First-principles data

[r2SCAN with half a core hole] a-In–Ga–Zn–O with cation ratio In:Ga:Zn = 1:4:1, O atom (neighbours Ga at 1.84 Å (which has 5 O), Ga at 2.09 Å (6 O), In at 2.20 Å (5 O), Ga at 2.25 Å (4 O); 2.43 Å from the defect) at an O vacancy (charge 0; the missing O was bonded to 3 Ga; nearest metals Ga at 1.5 Å, Ga at 1.7 Å, Ga at 2.3 Å, Ga at 3.1 Å and Zn at 3.1 Å), spectral broadening 1 eV, measured ZnO peak used as the energy calibration standard (remark: such values missed their lab check; a learned potential made the glass): rising-edge energy at 0.25 Mb in the O K-edge absorption spectrum = 531.63 eV, normalized first moment of the O K-edge XAS spectrum over 528–548 eV = 538.96 eV, E_peak (O K-edge XAS, peak 1 of 3) = 533.6 eV, absorption peak position E_peak at the O K edge (peak 2 of 3) = 535.3 eV, O K-edge photoabsorption peak location (no. 3 of 3) = 539.9 eV
[ωB97M-V/SMD//B3LYP-D4] third transition state in the aqueous cleavage of the Ge-O bond of Ge(OH)3-OSiH3 (a cluster model of SiGe's oxide) by HF, no further explicit waters, etchant at 1 mol/L, associative path; at this point: Ge-O breaks: Wiberg bond index (WBI) for the Ge-O bond to the departing group = 0.07, IAO charge on the central Ge atom = 1.84 e, IAO charge on the leaving O = -0.88 e